DFT results

rhombohedral GaNbMoO<sub>7</sub> (R3, #146)
functional: r2SCAN meta-GGA
volume: 19 Å³/atom

orthorhombic Ta<sub>3</sub>Fe<sub>2</sub>OsSb<sub>3</sub> (Imm2, #44)
functional: DFT (PBE)
net magnetic moment: 0.0 μB/atom

monoclinic Nb<sub>6</sub>O<sub>13</sub> (C2/m, #12), non-spin-polarized
functional: r2SCAN meta-GGA
volume: 14 Å³/atom

Pb2MoO5 (C2/m), compare: mixture
functional: PBE against the same mixture
energy in PBE above the mixture of its competing phases: -21 meV per atom

Ti2NiAs (R3m)
functional: DFT (PBE)
bulk modulus: 123 GPa

orthorhombic Li<sub>2</sub>CuTaSe<sub>4</sub> (I222, #23)
functional: vdW-DF-cx
theoretical band gap: 1.6 eV

CsPt2P (P4/nmm)
functional: r2SCAN meta-GGA
bulk modulus: 52 GPa

monoclinic Hg<sub>2</sub>As<sub>2</sub>PI (C2/c, #15)
functional: r²SCAN+rVV10
density: 7.65 g/cm³
energy above competing phases: 8 meV/atom
cohesive energy: 2.23 eV/atom

hexagonal TlF (thallium(I) fluoride) (P6<sub>3</sub>/mmc, #194)
functional: DFT (PBE)
net magnetic moment: 0.0 μB/atom

Mg8O7(OH)2 (Cm)
functional: r²SCAN+rVV10
net magnetic moment: 0.0 μB/atom

LiB (Pn-3m)
functional: HSE06 hybrid DFT
theoretical band gap: 1.5 eV

tetragonal AcAl<sub>2</sub>Sn<sub>2</sub> (I4/mmm, #139)
functional: r2SCAN meta-GGA
volume: 27 Å³/atom

orthorhombic MoIBr<sub>2</sub> (Cmcm, #63)
functional: HSE06 hybrid DFT
theoretical least direct gap: 2.95 eV
density: 4.02 g/cm³

trigonal MgCuAlAs<sub>2</sub> (P3m1, #156)
functional: DFT (PBE)
formation energy: -0.3 eV/atom

trigonal HgAs<sub>2</sub> (P-3m1, #164)
functional: HSE06 hybrid DFT
theoretical least direct gap: 1.43 eV

Hf2TiO6 (C2/c)
functional: DFT (PBE)
density: 8.31 g/cm³
energy above competing phases: 63 meV/atom
cohesive energy: 7.36 eV/atom

hexagonal TlLuF<sub>6</sub> (P-6m2, #187)
functional: r²SCAN+rVV10
volume: 11 Å³/atom

tetragonal CaAlBO<sub>4</sub> (I-4, #82)
functional: DFT (PBE)
formation energy: -2.9 eV/atom

cubic PtGa (Pm-3m, #221)
functional: r2SCAN meta-GGA
density: 14.82 g/cm³
cohesive energy: 4.75 eV/atom
states at Fermi level: 0.345 per eV per atom

MnO (R-3m)
functional: r²SCAN+U
density: 5.35 g/cm³
energy above competing phases: 45 meV/atom
observed: MnO (Fm-3m): density 5.37 g/cm³ (296 K)

monoclinic KV<sub>2</sub>O<sub>4</sub> (P2<sub>1</sub>/m, #11)
functional: r²SCAN+U
remark: the magnetic order is undecided
largest atomic moment: 1.40 μB
magnetisation: 0.37 T
lead of parallel spins over the best other order: 0.0 meV per magnetic atom

orthorhombic RbTcClF<sub>4</sub> (Ima2, #46)
functional: r2SCAN meta-GGA
density: 3.46 g/cm³
cohesive energy: 4.11 eV/atom

monoclinic LiCuPt<sub>2</sub>O<sub>6</sub> (Cm, #8)
functional: r2SCAN meta-GGA
volume: 15 Å³/atom

trigonal Cs<sub>2</sub>ThCl<sub>6</sub> (P-3m1, #164)
functional: HSE06 hybrid DFT
theoretical least direct gap: 6.34 eV
theoretical band gap with spin-orbit coupling: 6.29 eV